harmonic transition-state theory on r²SCAN+rVV10//rev-vdW-DF2 predicts that the conversion of surface-bound Zn(C₂H₅)₂ and MoOF₄ into surface-bound Zn(C₂H₅)₂F and MoOF₃ on Mo(110) (remark: the same calculation in rev-vdW-DF2 missed its lab check on barriers; the barrier may be too low, as DFT didn't follow the whole path) has a log10 of the forward rate constant in s⁻¹ (200 °C, per site at unit coverages) of 10.2, a log10 of the forward rate constant in s⁻¹ (300 °C, per site at unit coverages) of 10.7 and a log10 of the forward rate constant in s⁻¹ (400 °C, per site at unit coverages) of 11.0.
harmonic transition-state theory on rev-vdW-DF2 predicts that CH₂ICHO* dissociation to CH₂ICH* + O* at the (0001) surface of ruthenium (remark: this method missed its lab check on barriers; further bonds break past the saddle) has a log10 of the forward rate constant in s⁻¹ (200 °C) of -2.6, a log10 of the forward rate constant in s⁻¹ (300 °C) of 0.2, a log10 of the forward rate constant in s⁻¹ (400 °C) of 2.2, a log10 of the backward rate constant in s⁻¹ (300 °C, per site at unit coverages) of -8.9 and a log10 of the reaction probability per collision from the gas (300 °C) of -0.1.
harmonic transition-state theory on optB88-vdW//rev-vdW-DF2 predicts that the reaction CCHCHC(CH)CHC* → CCHCHC(C)CHC* + H* on Rh(111) (remark: the same calculation in rev-vdW-DF2 missed its lab check on barriers) has a log10 of the forward rate constant in s⁻¹ (200 °C) of 10.2, a log10 of the forward rate constant in s⁻¹ (300 °C) of 10.8, a log10 of the forward rate constant in s⁻¹ (400 °C) of 11.3 and a log10 of the backward rate constant in s⁻¹ (300 °C, per site at unit coverages) of 8.2.
harmonic transition-state theory on RPBE//rev-vdW-DF2 predicts that the bond-breaking step that turns adsorbed CH₂ into adsorbed CH plus hydrogen adatom on Al/Ir-terminated IrAl(110) has a log10 of the forward rate constant in s⁻¹ (200 °C) of 6.7, a log10 of the forward rate constant in s⁻¹ (300 °C) of 7.9, a log10 of the forward rate constant in s⁻¹ (400 °C) of 8.7 and a log10 of the backward rate constant in s⁻¹ (300 °C, per site at unit coverages) of 4.6.